Simulation summary

Li3NbS4 (space group P-43m)
functional: GW (G0W0 from PBE)
calculated band-gap energy: 5.1 eV

HfNbCN (space group P4/mmm)
functional: PET-OMat-S (machine-learned potential)
elastic stiffness coefficient c44: 100.7 GPa

orthorhombic Ir3Pt (space group Pmmn, #59), (010)-oriented surface, 5.8 Å film
functional: PET-OMAD-S (machine-learned potential)
E_surf: 2.7 J/m²

trigonal GaAl5N5P (space group P3m1, #156), aluminum-site mercury (HgAl) (site 2 of 5), 1 in 15
functional: DFT-LDA
substitution energy E_sub: 4.2 eV

tetragonal AgCuIn2Te4 (space group I-4, #82), indium-site lead (PbIn) (site 1 of 2), 1 in 8
functional: GGA-PBE
calculated energy gap between occupied and unoccupied states: 0.000 eV

orthorhombic perovskite MgGeO3, (001)-oriented surface, 5.0 Å film
functional: HSE06@PBE
electron affinity: 3.6 eV

NaCu2 (space group Fd-3m), Zr substituting for Na, 1 in 8
functional: GGA-PBEsol
substitution energy E_sub: -0.4 eV

Li2Mg2BiAs (space group Pmm2), neutral Mg vacancy (11-fold site), 36-atom cell, from the pure elements
functional: PBE+D3(BJ)
remark: doubtful: it includes the strain energy of another functional's geometry
formation energy E_f: 1.5 eV

Pb (space group Fm-3m), (001) surface, 12.3 Å film
functional: WC
remark: doubtful: the k-mesh, or the interpolation on it, may be too coarse
density of states N(E) averaged over approximately EF ± 0.2 eV: 0.617 states/eV per atom

monoclinic Cd5Se4Te (space group Cm, #8), neutral missing selenium atom (VSe) (site 4 of 4), 30-atom cell, from the pure elements
functional: PW91
remark: doubtful: it includes the strain energy of another functional's geometry
formation energy E_f: 2.8 eV

trigonal TiMo3Fe8 (space group P3m1, #156)
functional: GGA-PBEsol
density of states N(E) averaged over approximately EF ± 0.4 eV: 1.381 states/eV per atom

orthorhombic Sc3Cd2AgSn3 (space group Amm2, #38)
functional: GGA-PBE
remark: doubtful: it includes the strain energy of another functional's geometry
energy of mixing ΔE_mix (reference states: ScAgSn and ScCdSn, both in space group P-62m): 4.562 meV per atom